First-principles data

| Compound | Functional | Remark | Result |
|---|---|---|---|
| SnNb<sub>2</sub>O<sub>6</sub> (100) on WSe<sub>2</sub> (0001) | r2SCAN+rVV10 | - | work of separation 0.213 J/m²; shortest distance across 3.52 Å; interface dipole -0.00666 eV |
| BaNiO3 (11-20) covered by Ni3Se2 (10-11) | r2SCAN+rVV10 with HSE06 band edges | this method failed a lab check: a barrier's change between two metals on one substrate | electron barrier 0.430 eV; hole barrier 2.77 eV |